PBEsol predicts that Ti3Mo3Si4 (Amm2, orthorhombic) has a formation energy of -0.67 eV per atom.
PBEsol predicts that ZnInAlTe4 (I-4) has a volume of 31.5 Å³ per atom.
r²SCAN+D3(BJ) gives TiSSe (P63mc, hexagonal) (on the lattice of SnSSe) a lowest optical phonon at the zone centre (negative if imaginary) of 15.98 cm⁻¹.
r2SCAN gives Sr2Zn2Sb2O (P63/mmc) (remark: without LO-TO splitting) a highest zone-center phonon frequency of 561 cm⁻¹.